Computed values

DFT (PBE) run on CaTiO2Te (P3m1), (11-20) surface, 3.7 Å film finished: surface energy = 0.26 J/m²
DFT (PBEsol) run on Al3GaPAs3 (Pm) finished: density = 3.797 g/cm³, mean distance to the nearest neighbour = 2.413 Å, lattice constant a = 5.615 Å, lattice constant b = 3.980 Å, lattice constant c = 15.91 Å, β of the conventional cell = 90.00 °